NF3 on an initially clean (110) surface of InP, coverage 0.68 per nm², intact by RPBE-D3//r2SCAN+rVV10 (remark: the same calculation in r2SCAN+rVV10 missed its lab check; at best metastable, as a reacted form is lower in r2SCAN+rVV10) → ΔE_ads (negative means binding) -0.07 eV
intermediate of the gas-phase ligand exchange Cu(dmap)2 + AlH(CH3)2 → CuH(dmap) + Al(dmap)(CH3)2, doublet, with both the old and the new bonds; dmap: 1-dimethylamino-2-propoxide by ωB97X-D3(BJ) → S − ΣS(free reactants) at 298 K, 1 bar -187.3 J/(mol K), length of the additional Cu-Al bond between the two reactants 2.64 Å, Mayer bond order (MBO) of the additional Cu–Al bond linking the reactants 0.26, net charge of the first reactant fragment from Hirshfeld population analysis 0.23 e, fragment spin population of reactant 1 0.93
hydroxylated α-Al2O3(1-102) surface, 4.1 terminal OH groups and 4.1 bridging OH groups per nm², ordered monolayer of the aminosilane C12H29NSi (O-H* + R-SiMe2(NMe2) → O-SiMe2R* + HNMe2, R = octyl), 2.74 molecules per nm², 2 per cell by r2SCAN+rVV10 on rev-vdW-DF2 geometries (remark: not checked against measurements) → SAM formation energy per molecule vs the unfunctionalized surface and gas-phase precursor (negative if exothermic) -1.36 eV
antimonselite (antimony selenide), Be_Sb defect, on the 4c site with 6 Se neighbours at a mean 2.95 Å by DD-RSH-CAM → dNN(Be–Se) at q = +1 2.21 Å, displacement of Be from the lattice site in charge state +1 0.82 Å, dNN(Be–Se) at q = -1 2.14 Å, displacement of Be from the lattice site in charge state -1 1.21 Å
a-InGaZnO (In:Ga:Zn = 1:1:4), Ga atom (bonded to 4 O at 1.81 to 1.89 Å) (the lower in coupling of 2 such), defect-free, quenched sample 5 by HSE06 on r2SCAN geometries (remark: such values missed their lab check; a learned potential made the glass) → quadrupole interaction constant C_Q of the ⁷¹Ga nucleus -13.2 MHz
aminated monoclinic HfO2(001), with 3.8 bridging NH2 and 3.8 bridging OH per nm², surface N atom (bonded to 3 H and Hf; 1.0 Å above the adsorbate-free surface's top heavy atom) beside reacted HF (split into F (on Hf) and H (on N)), coverage 0.95 per nm² by HSE06 ΔSCF on r2SCAN+rVV10 geometries (remark: its lab check passed, but had no case like this; the surface is metastable, as it has a lower form; other products may be lower) → N 1s core ionization energy (relative to the vacuum level of the surface with no adsorbate, calibrated using one experimental peak) 405.19 eV
wurtzite aluminum nitride, Ca_Al-H_i associate, in its lowest form at each charge by HSE (remark: the pair may not be bound; not checked against measurements) → V_rel (q = -2, EF = VBM) 16.6 Å³, relaxation volume ΔV_rel of the -2 charge state, Fermi energy at the conduction band edge 2.6 Å³, rate of change of the formation energy with equibiaxial tensile strain in (001), charge -2, Fermi level at the top of the valence band -556 meV/%, dE_f/dε for uniaxial stress ∥ [100] (ε > 0 in tension, q = -2, EF = E_VBM, min. over orientations) -208 meV/%, formation energy change per unit tensile strain under [100] uniaxial stress, highest value over orientations, q = -2, EF at the valence band maximum -192 meV/%
a Si dangling bond (backed by two O and one Si) near the interface of SiO2 on Si(001) (model 2), 0.9 Å into the amorphous SiO2 from interface 1, total charge -1, reaction: Si-H → bare Si + H in a nearby bond by HISS (remark: one path at one site in one model; the bonds that change differ from those named; the same calculation in HSE06 missed its lab check) → energy of the final state relative to the neutral passivated site alone and an electron at the conduction edge of Si 2.99 eV
Al(EtCp)(CH3) adsorbed on Al-terminated NiAl(100) by rev-vdW-DF2 (remark: this method missed its lab check; an adsorbate's ring lies on the surface, and has nearly left its metal; some starts fell apart, so it may be short-lived) → ΔEf (vs. Al(s), CH4(g), H2(g)) 5.34 eV
dangling bond on an N atom bonded to two Si, near Si3N4/polar-Al0.25Ga0.75N interfaces, 2.4 Å into the amorphous Si3N4 from interface 2, the N face, (000-1), of Al0.25Ga0.75N against Si3N4, total charge 0, reaction: N-H + H′2 → N-H′ + HH′ by r²SCAN (remark: one path at one site in one model; an end point may not be fully relaxed; more than one step, with one saddle converged; the path dips below its end; not checked against measurements) → barrier height for the reverse reaction 1.16 eV
wurtzite Al0.75Sc0.25N with O on 6.25% of the anion sites and compensating vacancies on 2.08% of the cation sites, (0001) film at -3% biaxial strain, one quasi-random Al35Sc12N45O3 cell, lowest unconstrained path found for polarization reversal in 48 formula units by r2SCAN+rVV10 (remark: not checked against measurements) → energy barrier for polarization reversal 79.6 meV per formula unit
Mo3Al (Pm-3n, no. 223), isolated [100] wire in vacuum, 0.56 nm in diameter,, 8 atoms per repeat, as Al2Mo6 by PBEsol on rescaled r2SCAN geometries (remark: this method missed its lab check on elements' work functions) → WF 4.07 eV